First-principles data

## BiSAt [P21/m], +4.5% [100] uniaxial strain
HSE06+D3(BJ) results
lowest zone-centre optic mode frequency (negative when imaginary): 39.67 cm⁻¹

## Sn3Si11 [R3m]
GGA-PBEsol results
lowest zone-centre optic mode frequency (negative when imaginary): 39.31 cm⁻¹
Tr(κL)/3 at 300 K: 35.05 W/m-K
in-plane (⊥ c) lattice thermal conductivity at 300 K: 41.82 W/m-K
c-axis lattice thermal conductivity at 300 K: 21.50 W/m-K
orientation-averaged phonon thermal conductivity at 300 K for isotopically pure material: 38.78 W/m-K

## Al2PSb [R3m], on the lattice of Ga2PSb
MACE-MPA-0+D3(BJ) (machine-learned potential) results
lowest zone-centre optic mode frequency (negative when imaginary): 48.00 cm⁻¹

## hR24-WB3 [R-3m]
r²SCAN results
lowest zone-centre optic mode frequency (negative when imaginary): 191.8 cm⁻¹

## alpha-GaAgO2 [R-3m], -1% [0001] uniaxial strain
GGA-PBEsol results
lowest zone-centre optic mode frequency (negative when imaginary): 83.81 cm⁻¹
Tr(κL)/3 at 300 K: 24.91 W/m-K
in-plane (⊥ c) lattice thermal conductivity at 300 K: 20.75 W/m-K
c-axis lattice thermal conductivity at 300 K: 33.21 W/m-K
orientation-averaged phonon thermal conductivity at 300 K for isotopically pure material: 25.26 W/m-K

## Se2I [C2/m]
LDA results
lowest zone-centre optic mode frequency (negative when imaginary): 42.31 cm⁻¹

## AuSr2P [Fm-3m]
PET-MAD-S 1.6 (machine-learned potential) results
lowest zone-centre optic mode frequency (negative when imaginary): 75.18 cm⁻¹
Tr(κL)/3 at 300 K: 1.313 W/m-K
orientation-averaged phonon thermal conductivity at 300 K for isotopically pure material: 1.315 W/m-K

## Ba2CaRuSe6 [I4/m]
r²SCAN results
lowest zone-centre optic mode frequency (negative when imaginary): -112.8 cm⁻¹

## AlHgSeBr [Cm]
GGA-PBEsol results
lowest zone-centre optic mode frequency (negative when imaginary): 12.61 cm⁻¹
⟨ε∞⟩: 5.083
direction-averaged n(0): 2.255

## ZnMgLi2H6 [R3]
r²SCAN results
lowest zone-centre optic mode frequency (negative when imaginary): 148.1 cm⁻¹
⟨ε∞⟩: 4.349
direction-averaged n(0): 2.085
signed birefringence (nε − nω): 0.030

## MgSO4 [Pmn21]
r²SCAN results
lowest zone-centre optic mode frequency (negative when imaginary): 167.1 cm⁻¹
Tr(κL)/3 at 300 K: 6.258 W/m-K
orientation-averaged phonon thermal conductivity at 300 K for isotopically pure material: 6.307 W/m-K

## GaKPo2 [I4/mcm]
HSE results
lowest zone-centre optic mode frequency (negative when imaginary): 44.14 cm⁻¹

## GaAl2B2P5 [Imm2]
GGA-PBEsol results
lowest zone-centre optic mode frequency (negative when imaginary): 88.08 cm⁻¹
Tr(κL)/3 at 300 K: 31.64 W/m-K
orientation-averaged phonon thermal conductivity at 300 K for isotopically pure material: 32.51 W/m-K

## Sc2S3 [Immm]
PET-OMAD-S (machine-learned potential) results
lowest zone-centre optic mode frequency (negative when imaginary): 117.8 cm⁻¹

## SrCaPt3Zn [R3m], at 5 GPa
GGA-PBEsol results
lowest zone-centre optic mode frequency (negative when imaginary): 78.07 cm⁻¹

## NbTa3Rb4O12 [Im-3m]
GGA-PBEsol results
lowest zone-centre optic mode frequency (negative when imaginary): -147.3 cm⁻¹
⟨ε∞⟩: 5.975
direction-averaged n(0): 2.445
signed birefringence (nε − nω): 0.000